HSE06 predicts that Nb_ad on free-standing ML 2H-MoS2 (remark: the same atoms are lower as another defect; such sites, shapes and spins missed their lab check) has a net spin moment (charge -1) of 4 μB, a distance from the Nb atom to its nearest neighbour, S (charge -1) of 2.29 Å, a height of the Nb atom above the sheet's outer atomic plane (charge -1) of 1.31 Å and a Bader charge of the Nb atom (charge -1) of 1.06 e.

transition-state theory with Eckart tunneling on ωB97M-V//ωB97X-D3(BJ) gives the gas-phase reaction MoCp2 + B(OH)(OSiH3)2 → MoH(OB(OSiH3)2)Cp2 (second reactant: a molecular model of boron's hydroxyl; surface modeled: silica) (remark: not checked against measurements; needs a change of spin, so may be far slower; another path, which needs no crossing of spins, may set the rate) a log10 of the rate constant in cm³ molecule⁻¹ s⁻¹ (100 °C, singlet path, high-pressure limit) of -22.5, a log10 of the rate constant in cm³ molecule⁻¹ s⁻¹ (200 °C, singlet path, high-pressure limit) of -21.3, a log10 of the rate constant in cm³ molecule⁻¹ s⁻¹ (300 °C, singlet path, high-pressure limit) of -20.4 and a log10 of the rate constant in cm³ molecule⁻¹ s⁻¹ (400 °C, singlet path, high-pressure limit) of -19.8.

HSE06 ΔSCF on r²SCAN+rVV10 geometries gives an O atom (in C2F3O2; bonded to C, and to Zr of the surface; one of 2 alike) of reacted CF3COOH (split into C2F3O2 (on Zr) and H (on O)) on clean (-111) face of ZrO2 in the monoclinic phase (surface coverage 0.75 nm⁻²) (remark: not checked against measurements; other products may be lower) a core-level O 1s binding-energy shift (relative to O bonded to C in gaseous CF3COOH) of -2.06 eV.

r²SCAN with semicore states gives an O atom (bonded to 1 Ga and 3 Zn at 1.93 to 2.04 Å) in amorphous Ga-Zn oxide (Ga:Zn = 1:2) (defect-free, quenched sample 5) (remark: such values missed their lab check; a learned potential made the glass) a quadrupole coupling C_Q of ¹⁷O of -2.08 MHz.

binary-encounter-Bethe (BEB) theory on G0W0 levels//ωB97X-D3(BJ) gives gaseous InMe(OMe) (name: methoxo(methyl)indium) (remark: not checked against measurements) a total electron-impact ionization cross section at 8 eV of 0.0443 Å², a total electron-impact ionization cross section at 10 eV of 0.382 Å², a total electron-impact ionization cross section at 12 eV of 1.10 Å², a total electron-impact ionization cross section at 15 eV of 2.40 Å², a total electron-impact ionization cross section at 20 eV of 5.14 Å² and a total electron-impact ionization cross section at 30 eV of 8.96 Å².

HSE06 (partly with r²SCAN force constants) + T-matrix and Boltzmann transport predicts that a P-on-O substitution (P_O) in rhombohedral ZnInGaO4 [R3m] (1 × 10²⁰ cm⁻³ defects of charge -1 on oxygen sites surrounded by 3 Ga and 1 Zn, ordered structural model, phonon scattering by carriers ignored) (remark: the same calculation in r2SCAN missed its lab check on dopants that give free carriers; the real, disordered material conducts heat much less well) has a mean phonon-defect scattering rate from the mass change alone (1.5 THz) of 0.022 ns⁻¹.

r²SCAN on r²SCAN+rVV10 geometries predicts that an O atom (in C11H10Co2O5; bonded to C, and to Hf of the surface; one of 2 alike) of the adsorbed product of the step CCTBA → CO* + C11H10Co2O5* (CCTBA dissociates at its Co-C bond) on clean (-111) face of HfO2 in the monoclinic phase (surface coverage 0.76 nm⁻²) (remark: the product may have lower forms; less sure, as electrons probably drifted into a level that the hole pulls down) has a Bader charge of O (with the core hole, counting its charge) of -0.76 e and an adsorbate's gain of Bader electrons with the core hole (which overstates the charge transfer) of 0.14.

B3LYP-D4/C-PCM predicts that the first transition state in the aqueous cleavage of the Si-O bond of Si(OH)2F-OH by HF2⁻ with NH4⁺ (3 further explicit waters, etchant at 1 mol/L, its parts already together, associative path; at this point: Si-F forms and H transfer) has a Si-O distance (bond to the leaving group) of 1.654 Å, a magnitude of the imaginary frequency of 184 cm-1, a Si-F distance (forming bond) of 2.205 Å and an angle between the forming bond and the bond to the leaving group of 82 degrees.

r2SCAN gives Ta solute diffusion in the bcc Mo lattice (remark: this method missed its lab check) an energy of the substitutional Ta above the most stable state of Ta there of 0.00 eV and an energy of the pair of substitutional Ta and a vacancy on Mo sites above the most stable state of Ta there of 3.06 eV.

rev-vdW-DF2 on r²SCAN+rVV10 geometries predicts that single Mo adatom on a free-standing pristine 1T-SnS2 monolayer (remark: the same calculation in r2SCAN+rVV10 missed its lab check; a lower state that displaces an atom of the sheet isn't counted) has a binding energy (at its deepest site, against the free atom, positive if bound) of 5.68 eV.

HSE06 (partly with r²SCAN force constants) + T-matrix predicts that an Al-on-C substitution (Al_C) in zinc-blende SiC (q = +3, 2 unpaired spins, Al relaxed into an interstitial-vacancy-like geometry) (remark: not checked against measurements; the defect's scattering is probably a little low; a charged defect's resonance can depend on the cell's size; leaves out scattering by the defect's spin or reorientation; from a small supercell, whose images affect the defect strongly) has a lowest resonant phonon-scattering frequency (sharp or broad, from the scattering phase shifts) of 4.9 THz.

HSE06 on r²SCAN geometries predicts that an O atom (bonded to 2 Ga; 1.63 Å from the defect) at interstitial H (charge -1; as a hydroxyl; nearest metals Zn at 2.3 Å, Ga at 2.4 Å, Ga at 2.5 Å, Zn at 2.6 Å and Ga at 3.3 Å) in non-crystalline Ga-Zn oxide of metal composition Ga:Zn = 2:1 (remark: such values missed their lab check; a learned potential made the glass; it may ionize in a larger cell; metals trap two of the electrons) has a quadrupole coupling C_Q of ¹⁷O of -4.46 MHz.

LAK on r²SCAN geometries predicts that a Zn atom (bonded to 4 O at 1.88 to 2.28 Å) in amorphous Ga-Zn oxide (Ga:Zn = 1:1) (defect-free, quenched sample 4) (remark: such values missed their lab check; a learned potential made the glass) has a quadrupole coupling C_Q of ⁶⁷Zn of 36.1 MHz.

transition-state theory on RPBE//r²SCAN+rVV10 predicts that the etch step Br2(g) → Br (on a further Ge) + Br (on the site's own Ge), with the surface's Ge-Ge and Ge-Ge (the named bond) parted (the first reaction of Br2 near the Ge-Ge back bond of (*Ge)2GeBr2; once the site has reacted with 1 HBr) on Ge(111), with one H on each top Ge atom (1.25 nm² cell) (remark: r2SCAN+rVV10 missed its lab check on barriers; a lower path may exist; another bond may react more easily) has a log10 of the rate of crossing the barrier in s⁻¹ (from the gas at 1 Torr, per free site, 25 °C) of -12.6, a log10 of the rate of crossing the barrier in s⁻¹ (from the gas at 1 Torr, per free site, 250 °C) of -6.1 and a log10 of the rate of crossing the barrier in s⁻¹ (from the gas at 1 Torr, per free site, 600 °C) of -2.6.

HSE06-D3(BJ)//r²SCAN+rVV10 gives the reaction N-SiH(NMe2)2* + N → N-SiH(NMe2)(NMeCH2)* + NH (hydrogen abstraction by a radical; following N-H* + SiH(NMe2)3 → N-SiH(NMe2)2* + HNMe2; the grafted Si is bonded to one NH of the surface) on β-Si3N4(0001) surface with 6.0 NH2/nm² and 6.0 NH/nm² (1.50 nm² supercell) a lowest unoccupied level of the slab (after the step, with any gaseous product gone, relative to vacuum) of -0.98 eV.

r²SCAN+rVV10 on rescaled rev-vdW-DF2 geometries predicts that Zr_Si in CoSi2(110) (Co/Si-terminated, site depth 1.9 Å) (remark: the same calculation in rev-vdW-DF2 missed its lab check on pure metals) has a substitution energy (Zr taken from solid Zr, Si returned to solid Si) of 0.50 eV and a segregation energy (from the like site 3.8 Å deep, negative if this site is favored) of -0.18 eV.